DFT results

Hf₀.₅Zr₀.₅O₂ in the tetragonal P42/nmc phase, in-plane cell vectors of the polar phase's (101) plane scaled by -1% biaxial strain, own orientation of lowest energy, one special quasi-random Hf₁₆Zr₁₆O₆₄ cell | LDA (remark: not checked against measurements) | calculated band gap E_g: 4.15 eV
In-substituted wurtzite Al₀.₈₃Sc₀.₁₇N (16.7% cation-site substitution), zero stress, single Al₃₂Sc₈In₈N₄₈ SQS, homogeneous polarization switching via the nonpolar h-BN-like phase | HSE06 on r2SCAN+rVV10 geometries | calculated band gap E_g (at the transition state): 3.20 eV
ZrO₂:Gd,Ga (P21/c monoclinic), Gd on 6.25% and Ga on 6.25% of cation sites, compensating vacancies on 3.12% of O sites, cell and ions relaxed to zero stress, single Zr₂₈Gd₂Ga₂O₆₂ SQS cell | HSE06 on r2SCAN+rVV10 geometries (remark: not checked against measurements; 4f levels left out) | calculated band gap E_g (counting any defect levels): 5.34 eV
polar orthorhombic (Pca21) ZrO2 with Ti on 6.25% of the cation sites, (111) film at 0% biaxial strain, one quasi-random Zr30Ti2O64 cell | LDA (remark: not checked against measurements) | calculated band gap E_g (counting any defect levels): 3.05 eV
polar orthorhombic (Pca21) ZrO2 with Y on 12.5% of the cation sites and compensating vacancies on 3.12% of the O sites, (001) film at +2% biaxial strain, one quasi-random Zr28Y4O62 cell | r2SCAN+rVV10 (remark: not checked against measurements; a more distorted form of the stress-free polar phase is lower) | calculated band gap E_g (counting any defect levels): 3.83 eV
charge-compensated Sr-doped HfO₂, space group Pbcn (No. 60), 3.12% cation-site doping, 1.56% of O sites vacant, in-plane cell vectors of the polar phase's (001) plane scaled by -3% biaxial strain, own orientation of lowest energy, one special quasi-random Hf₃₁SrO₆₃ cell | HSE06 on r2SCAN+rVV10 geometries (remark: not checked against measurements) | calculated band gap E_g (counting any defect levels): 5.25 eV
P42/nmc-phase HfO₂ whose cation sites are 18.8% La and whose O sites are 4.69% vacant, the vacancies compensating the dopant, cell and ions relaxed to zero stress, single Hf₂₆La₆O₆₁ SQS cell | HSE06 on r2SCAN+rVV10 geometries (remark: not checked against measurements; the tetragonal cell is distorted, and is tetragonal only on average) | calculated band gap E_g (counting any defect levels): 5.53 eV
polar orthorhombic (Pca21) ZrO2 with Sc on 3.12% of the cation sites and F on 1.56% of the anion sites, stress-free, one quasi-random Zr31ScO63F cell | HSE06 (remark: not checked against measurements) | calculated band gap E_g (counting any defect levels): 5.57 eV
La- and W-codoped o-HfO₂ (Pca2₁), La at 6.25% and W at 3.12% of the cation sublattice, zero stress, single Hf₂₉La₂WO₆₄ SQS, lowest-energy unconstrained switching path found, 32 f.u. reversed | HSE06 on r2SCAN+rVV10 geometries | calculated band gap E_g (at the transition state): 4.36 eV
a (100) superlattice of rutile TiO2 and HfO2, 1 and 3 cation planes in turn, stress-free, space group P2 | r2SCAN+rVV10 (remark: not checked against measurements) | calculated band gap E_g: 3.34 eV
Si-doped m-ZrO₂ (P21/c, 6.25% of cation sites) with layer-by-layer dopant filling of adjacent cation planes normal to the polar phase's c axis, Zr₃₀Si₂O₆₄ cell at its equilibrium lattice parameters | r²SCAN (remark: not checked against measurements; the monoclinic phase is strongly distorted) | calculated band gap E_g (counting any defect levels): 4.29 eV
Cd:ZrO₂ in the antipolar Pbca phase, 9.38 cation% Cd, with compensating V_O on 4.69% of O sites, cell and ions relaxed to zero stress, single Zr₂₉Cd₃O₆₁ SQS cell | HSE06 on r2SCAN+rVV10 geometries (remark: not checked against measurements) | calculated band gap E_g (counting any defect levels): 4.70 eV
ZrO₂:La,Y (P21/c monoclinic), La on 3.12% and Y on 3.12% of cation sites, compensating vacancies on 1.56% of O sites, cell and ions relaxed to zero stress, single Zr₃₀LaYO₆₃ SQS cell | r2SCAN+rVV10 (remark: not checked against measurements) | calculated band gap E_g (counting any defect levels): 3.89 eV
(101̄0) 180° domain wall in wurtzite MgTe, IDB* model of the zigzag inversion domain boundary, ε_11 = ε_22 = +3% (3 = polar axis) | HSE06 on r2SCAN+rVV10 geometries (remark: not checked against measurements; small changes of the gap are unreliable) | calculated band gap E_g (of a single domain, on the supercell's k-mesh): 2.94 eV | calculated band gap E_g (with the walls, on the supercell's k-mesh): 2.92 eV | valence-band edge shift with respect to the single domain: 0.03 eV | E_c − E_c(single domain): 0.00 eV
O-deficient monoclinic Hf₀.₂₅Zr₀.₇₅O₂ (P21/c) with 3.12% of O sites vacant and uncompensated, cell and ions relaxed to zero stress, single Zr₂₄Hf₈O₆₂ SQS cell | r2SCAN+rVV10 (remark: not checked against measurements) | calculated band gap E_g (counting any defect levels): 1.03 eV
a (111) superlattice of perovskite SrTiO3 and SrHfO3, 2 and 2 cation planes in turn, stress-free, space group Pc | LDA (remark: not checked against measurements) | calculated band gap E_g: 2.68 eV